Calculations on the Mg-Mg pair (Mg<sub>Hf</sub>–Mg<sub>Hf</sub>) in ordered Hf<sub>0.5</sub>Zr<sub>0.5</sub>O<sub>2</sub> (space group Pc) (ordered arrangement of the alloy atoms) with r²SCAN (remark: the host may rearrange around Mg_Hf–Mg_Hf(0)) yield a metastable transition level above valence band (0/-1) of 0.63 eV.